Computed values

DFT (r2SCAN) run on NbO(PO4) (Pna21) finished: rms displacement of O along the a axis at 298 K = 0.119 Å, rms displacement of O along the b axis at 298 K = 0.118 Å, root mean square atomic displacement (O, ∥ c, 298 K) = 0.118 Å
DFT (r2SCAN) run on TeO3 (Pnna, No. 52) finished: rms displacement of Te along the a axis at 298 K = 0.061 Å, rms displacement of Te along the b axis at 298 K = 0.073 Å, root mean square atomic displacement (Te, ∥ c, 298 K) = 0.062 Å, rms displacement of O along the a axis at 298 K = 0.080 Å, rms displacement of O along the b axis at 298 K = 0.092 Å, root mean square atomic displacement (O, ∥ c, 298 K) = 0.087 Å
DFT (r2SCAN) run on YIn(BO3)2 (R-3, No. 148) finished: root mean square atomic displacement (Y, ∥ c, 298 K) = 0.068 Å, rms displacement of Y perpendicular to c at 298 K = 0.074 Å, root mean square atomic displacement (In, ∥ c, 298 K) = 0.068 Å, rms displacement of In perpendicular to c at 298 K = 0.065 Å, root mean square atomic displacement (B, ∥ c, 298 K) = 0.080 Å, rms displacement of B perpendicular to c at 298 K = 0.069 Å
DFT (r2SCAN) run on Sr6YSc(BO3)6 (R-3) finished: root mean square atomic displacement (B, ∥ c, 298 K) = 0.076 Å, rms displacement of B perpendicular to c at 298 K = 0.079 Å, root mean square atomic displacement (O, ∥ c, 298 K) = 0.089 Å, rms displacement of O perpendicular to c at 298 K = 0.099 Å
r2SCAN+U run on Ba4LaMn3O12 (R-3m) finished: root mean square atomic displacement (Ba, ∥ c, 298 K) = 0.109 Å, rms displacement of Ba perpendicular to c at 298 K = 0.090 Å, root mean square atomic displacement (La, ∥ c, 298 K) = 0.067 Å, rms displacement of La perpendicular to c at 298 K = 0.077 Å, root mean square atomic displacement (Mn, ∥ c, 298 K) = 0.074 Å, rms displacement of Mn perpendicular to c at 298 K = 0.070 Å
r2SCAN+U run on Mn2FeSbO6 (P21/c) finished: rms displacement of Sb along the a axis at 298 K = 0.055 Å, rms displacement of Sb along the b axis at 298 K = 0.054 Å, root mean square atomic displacement (Sb, ∥ c, 298 K) = 0.056 Å, rms displacement of O along the a axis at 298 K = 0.081 Å, rms displacement of O along the b axis at 298 K = 0.083 Å, root mean square atomic displacement (O, ∥ c, 298 K) = 0.086 Å
DFT (r2SCAN) run on CaIn2F8 (C2/m) finished: rms displacement of Ca along the a axis at 298 K = 0.092 Å, rms displacement of Ca along the b axis at 298 K = 0.115 Å, root mean square atomic displacement (Ca, ∥ c, 298 K) = 0.091 Å, rms displacement of In along the a axis at 298 K = 0.080 Å, rms displacement of In along the b axis at 298 K = 0.079 Å, root mean square atomic displacement (In, ∥ c, 298 K) = 0.104 Å
DFT (r2SCAN) run on MgSnF6 (R-3, No. 148) finished: root mean square atomic displacement (Mg, ∥ c, 298 K) = 0.085 Å, rms displacement of Mg perpendicular to c at 298 K = 0.090 Å, root mean square atomic displacement (Sn, ∥ c, 298 K) = 0.076 Å, rms displacement of Sn perpendicular to c at 298 K = 0.081 Å, root mean square atomic displacement (F, ∥ c, 298 K) = 0.118 Å, rms displacement of F perpendicular to c at 298 K = 0.115 Å
DFT (r2SCAN) run on Li2Sn(OH)6 (P21/c, No. 14) finished: rms displacement of Li along the a axis at 298 K = 0.111 Å, rms displacement of Li along the b axis at 298 K = 0.138 Å, root mean square atomic displacement (Li, ∥ c, 298 K) = 0.116 Å, rms displacement of Sn along the a axis at 298 K = 0.078 Å, rms displacement of Sn along the b axis at 298 K = 0.087 Å, root mean square atomic displacement (Sn, ∥ c, 298 K) = 0.083 Å
DFT (r2SCAN) run on ZnRuSbO6 (P42nm) finished: root mean square atomic displacement (O, ∥ c, 298 K) = 0.066 Å, rms displacement of O perpendicular to c at 298 K = 0.080 Å
r2SCAN+U run on CaLa2VO6 (P21/c, No. 14) finished: rms displacement of V along the a axis at 298 K = 0.063 Å, rms displacement of V along the b axis at 298 K = 0.066 Å, root mean square atomic displacement (V, ∥ c, 298 K) = 0.064 Å, rms displacement of O along the a axis at 298 K = 0.087 Å, rms displacement of O along the b axis at 298 K = 0.089 Å, root mean square atomic displacement (O, ∥ c, 298 K) = 0.092 Å
DFT (r2SCAN) run on PbTi3O7 (P21/m, No. 11) finished: rms displacement of Pb along the a axis at 298 K = 0.102 Å, rms displacement of Pb along the b axis at 298 K = 0.096 Å, root mean square atomic displacement (Pb, ∥ c, 298 K) = 0.089 Å, rms displacement of Ti along the a axis at 298 K = 0.069 Å, rms displacement of Ti along the b axis at 298 K = 0.066 Å, root mean square atomic displacement (Ti, ∥ c, 298 K) = 0.069 Å
DFT (r2SCAN) run on orthorhombic ZnGeN2 finished: rms displacement of Zn along the a axis at 298 K = 0.071 Å, rms displacement of Zn along the b axis at 298 K = 0.068 Å, root mean square atomic displacement (Zn, ∥ c, 298 K) = 0.070 Å, rms displacement of Ge along the a axis at 298 K = 0.054 Å, rms displacement of Ge along the b axis at 298 K = 0.054 Å, root mean square atomic displacement (Ge, ∥ c, 298 K) = 0.054 Å
DFT (r2SCAN) run on walstromite (BaCa2Si3O9) finished: rms displacement of Si along the a axis at 298 K = 0.072 Å, rms displacement of Si along the b axis at 298 K = 0.075 Å, root mean square atomic displacement (Si, ∥ c, 298 K) = 0.071 Å, rms displacement of O along the a axis at 298 K = 0.092 Å, rms displacement of O along the b axis at 298 K = 0.097 Å, root mean square atomic displacement (O, ∥ c, 298 K) = 0.089 Å
DFT (r2SCAN) run on Sc2TiO5 (Pnma) finished: rms displacement of O along the a axis at 298 K = 0.088 Å, rms displacement of O along the b axis at 298 K = 0.089 Å, root mean square atomic displacement (O, ∥ c, 298 K) = 0.100 Å
DFT (r2SCAN) run on Ta5N6 (P63/mcm) finished: root mean square atomic displacement (Ta, ∥ c, 298 K) = 0.050 Å, rms displacement of Ta perpendicular to c at 298 K = 0.050 Å, root mean square atomic displacement (N, ∥ c, 298 K) = 0.059 Å, rms displacement of N perpendicular to c at 298 K = 0.058 Å
r2SCAN+rVV10 run on C8H4K2O4 (P21/c) finished: rms displacement of K along the a axis at 298 K = 0.150 Å, rms displacement of K along the b axis at 298 K = 0.152 Å, root mean square atomic displacement (K, ∥ c, 298 K) = 0.141 Å, rms displacement of H along the a axis at 298 K = 0.174 Å, rms displacement of H along the b axis at 298 K = 0.261 Å, root mean square atomic displacement (H, ∥ c, 298 K) = 0.165 Å
DFT (r2SCAN) run on LaSiBO5 (P31, No. 144) finished: root mean square atomic displacement (O, ∥ c, 298 K) = 0.079 Å, rms displacement of O perpendicular to c at 298 K = 0.087 Å
DFT (r2SCAN) run on RbZn(HSeO3)2Cl (P2/c, No. 13) finished: rms displacement of Cl along the a axis at 298 K = 0.170 Å, rms displacement of Cl along the b axis at 298 K = 0.146 Å, root mean square atomic displacement (Cl, ∥ c, 298 K) = 0.171 Å, rms displacement of O along the a axis at 298 K = 0.143 Å, rms displacement of O along the b axis at 298 K = 0.158 Å, root mean square atomic displacement (O, ∥ c, 298 K) = 0.132 Å
r2SCAN+rVV10 run on SnTeSe4 (C2/m, No. 12) finished: rms displacement of Se along the a axis at 298 K = 0.122 Å, rms displacement of Se along the b axis at 298 K = 0.111 Å, root mean square atomic displacement (Se, ∥ c, 298 K) = 0.123 Å
r2SCAN+U run on SrLaFeSnO6 (Pc, No. 7) finished: rms displacement of O along the a axis at 298 K = 0.082 Å, rms displacement of O along the b axis at 298 K = 0.087 Å, root mean square atomic displacement (O, ∥ c, 298 K) = 0.084 Å
DFT (r2SCAN) run on Nb5Ge3B (P63/mcm, No. 193) finished: root mean square atomic displacement (Nb, ∥ c, 298 K) = 0.059 Å, rms displacement of Nb perpendicular to c at 298 K = 0.057 Å, root mean square atomic displacement (Ge, ∥ c, 298 K) = 0.073 Å, rms displacement of Ge perpendicular to c at 298 K = 0.058 Å, root mean square atomic displacement (B, ∥ c, 298 K) = 0.080 Å, rms displacement of B perpendicular to c at 298 K = 0.068 Å
r2SCAN+U run on ErCrO4 (I41/a, No. 88) finished: root mean square atomic displacement (Er, ∥ c, 298 K) = 0.063 Å, rms displacement of Er perpendicular to c at 298 K = 0.067 Å, root mean square atomic displacement (Cr, ∥ c, 298 K) = 0.074 Å, rms displacement of Cr perpendicular to c at 298 K = 0.058 Å, root mean square atomic displacement (O, ∥ c, 298 K) = 0.081 Å, rms displacement of O perpendicular to c at 298 K = 0.082 Å
DFT (r2SCAN) run on ν-SmBO3 finished: rms displacement of O along the a axis at 298 K = 0.088 Å, rms displacement of O along the b axis at 298 K = 0.085 Å, root mean square atomic displacement (O, ∥ c, 298 K) = 0.084 Å